DFT results

| Formula | Symmetry | System | Method | Remark | Result |
|---|---|---|---|---|---|
| decomposition of surface-bound CH2CO to surface-bound CHCO and hydrogen adatom on Cu(111) | - | - | harmonic transition-state theory on RPBE//rev-vdW-DF2 | the reactant is unbound in this method, so this means little | log10 of the forward rate constant in s⁻¹ at 200 °C 2.8; log10 of the forward rate constant in s⁻¹ at 300 °C 4.5; log10 of the forward rate constant in s⁻¹ at 400 °C 5.7 |
| HCl-dosed hydroxylated m-ZrO2(001), 7.5 bridging OH/nm² before dosing and 1.9 HCl/nm² adsorbed | - | reaction HCl(g) → HCl(surface, split or whole), surface area of 1.07 nm² per cell | r2SCAN+rVV10 | not checked against measurements | mean differential reaction energy over the range from zero to this coverage -1.63 eV; mean differential reaction energy over the coverage step from 0.9 per nm² to this coverage -1.68 eV |
| anatase TiO2 | I41/amd | Cu on Ti's site, net spin 5 μB at charge +2 and 4 μB at charge +1 | DFT (r2SCAN) | the same atoms are lower as another defect | mass-weighted displacement ΔQ between charge states +2 and +1 2.16 amu^½ Å; peak atomic displacement for the +2/+1 charge-state pair 0.16 Å |
| bare monoclinic HfO2(-111) | - | reaction GaEt3 → GaEt2* + Et* (dissociative adsorption), A = 1.31 nm² per surface cell | rev-vdW-DF2//r2SCAN+rVV10 | not checked against measurements | E_ads before reaction (negative = bound) -1.45 eV; energy of reaction, from isolated reactants to product -1.04 eV; energy change from the separated reactants to the product, at the best site located -1.24 eV |
| the aqueous conversion of [TiO(H3SiO4)2(OH)2]²⁻ (distorted square pyramidal, singlet, ligand bound by 2 O, protonated at O ×6) to [Ti(H3SiO4)2(OH)4]²⁻ (octahedral, singlet, ligand bound by 2 O, protonated at O ×6) | - | balanced by liquid water; ligand, in any protonation state: silicate | LC-ωPBE-D3(BJ)/SMD//B3LYP-D4 with no outer waters | not checked against measurements | standard Gibbs energy change at 25 °C 18.3 kJ/mol |
| (100)-oriented Si0.5Ge0.5 (2×1 surface reconstruction, termination of 1 Cl/dimer atom) | - | one impact of a neutral 50 eV Ar atom, perpendicular impact 0.1 Å from the topmost atom (Cl), trajectory 0.10 Å from Cl at +2.0 Å relative to the top and 0.75 Å from Ge at the top, substrate T = 0 K, depth referenced to the highest host atom, negative values above it | r2SCAN molecular dynamics | one trajectory, not a mean | change in potential energy ΔU at t = 46.7 fs 5.36 eV; change in potential energy ΔU at t = 71 fs 18.42 eV; change in potential energy ΔU at t = 94.2 fs 18.43 eV; change in potential energy ΔU at t = 117.7 fs 28.58 eV; change in potential energy ΔU at t = 141 fs 30.14 eV; change in potential energy ΔU at t = 183 fs 33.64 eV |
| quartz (silicon(IV) oxide) | P3221, #154 | Cu_i–Ge_Si complex, charge +2, spin 1/2, about C1 symmetry, nucleus: Cu with 4 O at 1.88 to 2.24 Å, part of the defect and with the most spin | r2SCAN on HSE06 geometries | transition-metal guests' couplings missed their lab check; the orbital term is left out, and may be large | ⁶³Cu anisotropic hyperfine constant b (A∥ = a + 2b) 260 MHz |
| Ru(0001)-(2×2) with 0.25 ML of O in hcp sites | - | surface Ru atom (bonded to O and 9 Ru, and to N of the adsorbate; 1.1 Å below the adsorbate-free surface's top heavy atom; one of 2 alike) beside intact adsorbed NH, surface coverage 0.99 nm⁻² | r2SCAN ΔSCF on r2SCAN+rVV10 geometries | - | BE(Ru 3d5/2) relative to the Fermi edge with single-line experimental calibration 280.28 eV; Ru 3d5/2 BE shift from the substrate signal 0.28 eV; ΔBE_initial(Ru 3d5/2) vs. substrate peak 0.33 eV; core-hole screening contribution to the Ru 3d5/2 BE shift relative to the substrate signal -0.05 eV |